DFT results

HSE06-D3(BJ)//r2SCAN+rVV10 gives the reaction O-H* + Mn(iPr-amd)2 → O-Mn(iPr-amd)* + HiPr-amd (Mn(iPr-amd)2 = bis(N,N'-diisopropylacetamidinato)manganese) at a full inhibitor layer of (dimethylamino)trimethylsilane (bound by SiMe3(NMe2) + H* → SiC3H9* + C2H7N; 0.7 per nm²) on methylated amorphous SiO₂ with 2.8 Si-CH₃/nm² and 1.4 OH/nm² (model of SiOCH) (1.45 nm² supercell) (remark: not checked against measurements; one patch of a glass that a learned potential made; the slab may have a lower form) an adsorbed-product state energy with respect to the isolated reactants of -1.63 eV and a reaction energy between isolated reactants and isolated products of 0.21 eV. transition-state theory on rev-vdW-DF2//r2SCAN+rVV10 gives the reaction O-H* + MoO2(acac)2 → O-MoO(OH)(acac)2* (MoO2(acac)2 = bis(acetylacetonato)dioxomolybdenum) on hydroxylated monoclinic ZrO2(-111), with 4.5 bridging OH per nm² (1.33 nm² cell, gas at 10 Pa) (remark: this method missed its lab check on sticking probabilities; crowded by its periodic images; includes a rearrangement of the surface; with estimated vibrations) a log10 of the first-order rate constant for reaction of the adsorbed species, in s⁻¹, at 250 °C of 0.9.